Computed values

| formula | symmetry | theory | result |
|---|---|---|---|
| Sn3Zn3Se4Te2 | P3m1 | SevenNet-0 (machine-learned potential) | mean atomic volume 31.5 Å3/atom |
| rhombohedral magnesium cadmium sulfide MgCd$_3$S$_4$ | R$\bar{3}$m | PBEsol | Voigt–Reuss–Hill shear modulus 40.68 GPa; E$_{VRH}$ 104.9 GPa; stiffness matrix element C11 136.9 GPa; stiffness matrix element C12 54.23 GPa; stiffness matrix element C13 57.98 GPa |